ZrNCl, C on the N site in a sheet, substitution level 1/8 by optB88-vdW (remark: doubtful) → WF 6.73 eV
SrMgAlSn2 (space group I-4m2, tetragonal), neutral interstitial Sn, supercell of 45 atoms by r²SCAN → electronic density of states near the Fermi level (within about 0.4 eV) 0.322 states/eV per atom
Li3CuCl4 (space group R3m, rhombohedral), neutral Cu vacancy defect, supercell of 32 atoms by r²SCAN → mean outward NN displacement Δr around the defect 0.038 angstrom, maximum atomic displacement in the host lattice 0.081 angstrom
RbMnO6I (space group P312), neutral O vacancy, 27-atom cell by PBEsol+U → M_tot per cell 9 μB, max. atomic spin moment m_s 3.006 μB
HfCu4Zn4(100) (space group I4/mmm, tetragonal), 4.2 Å thick layer by HSE06 → calculated band gap 0.00 eV
ordered LaGa0.5Al2.5(010) (space group Amm2, orthorhombic), 9.9 Å thick layer by r2SCAN+SOC (remark: doubtful: it includes the strain energy of another functional's geometry) → E_surf 1.20 J/m²
BaScIrO6 (space group P312) by r²SCAN → lattice parameter along the a axis 5.339 angstrom, lattice parameter c 5.680 angstrom
AgTaO3 (space group R-3c, rhombohedral) by HSE06 → calculated largest energy gap near the Fermi level 3.309 eV, calculated energy separation between the highest filled and lowest empty states 3.309 eV
Ba2Au2Al6Si3 (space group I4mm, tetragonal), Hg on the Al site (next to 1 Al and 4 Au), substitution level 1/12 by r²SCAN → substitutional energy 0.90 eV
Pb6SnSe4Te3 (space group Cm, monoclinic), neutral Se antisite on the Pb site (site 4 of 6), supercell of 42 atoms by SOGGA11-X (remark: doubtful) → calculated largest energy gap near the Fermi level 1.556 eV, calculated energy separation between the highest filled and lowest empty states 1.556 eV
Cu3AsS4 (space group Pmn21, orthorhombic), N on the S site (site 2 of 3), substitution level 1/16 by r²SCAN → lattice parameter along the a axis 7.303 angstrom, b-axis length 6.349 angstrom, lattice parameter c 6.056 angstrom, mean distance between the dopant and its 4 nearest neighbours 1.930 angstrom, relative change in mean atomic volume -3.010 %
Pt4SSe4Te3 (space group Pm, monoclinic), neutral Pt vacancy defect (site 4 of 4), supercell of 24 atoms by MVS → electronic density of states near the Fermi level (within about 0.4 eV) 0.287 states/eV per atom
MgCuSb(10-10) (space group P63mc, hexagonal), 7.5 Å thick layer by r²SCAN → electronic density of states near the Fermi level (within about 0.2 eV) 0.182 states/eV per atom
CaPtPdGe2 (space group I-4m2, tetragonal) by r²SCAN → cell volume per atom 18.8 Å3/atom
Pd5Au2Zn2(010) (space group C2/m, monoclinic), 6.0 Å thick layer by r²SCAN → electronic density of states near the Fermi level (within about 0.2 eV) 0.493 states/eV per atom
NbPt2 (space group Immm, orthorhombic), Ga on the Pt site, substitution level 1/18 by PBEsol → substitutional energy 0.39 eV
VNi7 (space group Fm-3m, cubic), neutral Ni vacancy defect (next to 12 Ni), supercell of 32 atoms by SOGGA → electronic density of states near the Fermi level (within about 0.4 eV) 1.322 states/eV per atom, near-E_F spin polarization -28.54 %, M_tot per cell 7.441 μB, max. atomic spin moment m_s 0.763 μB
LaIr2GeP (space group Cmme, orthorhombic), Si on the Ge site, substitution level 1/6 by r²SCAN → electronic density of states near the Fermi level (within about 0.4 eV) 0.486 states/eV per atom
Ti3AlC (space group R-3m, rhombohedral), S on the C site, substitution level 1/7 by SG4 → electronic density of states near the Fermi level (within about 0.4 eV) 0.813 states/eV per atom
CuNCO (space group P21/m, monoclinic) by r2SCAN+D3(BJ) → strong-absorption onset (α = 10 μm⁻¹) 2.820 eV, reflectance R at λ = 589 nm 20.17 %, optical constant n at 589 nm 2.631, Im(ñ) at 589 nm 0.012, optical constant n at 193 nm 1.019, Im(ñ) at 193 nm 1.383
CaMg2AsSb(11-20) (space group P3m1, trigonal), 11.2 Å thick layer by PBEsol → E_surf 0.76 J/m²
BaAgSi(100) (space group Immm, orthorhombic), 6.7 Å thick layer by r²SCAN → calculated band gap 0.00 eV
ZrAu2, (110)-cut slab, ≈10 Å thick, Au → Cd substitution at the outermost Au sites by vdW-DF-cx → electronic density of states near the Fermi level (within about 0.2 eV) 0.867 states/eV per atom
YNb2B6(10-10) (space group P6/mmm, hexagonal), 9.4 Å thick layer by PET-OMat-S (machine-learned potential) → E_surf 3.51 J/m²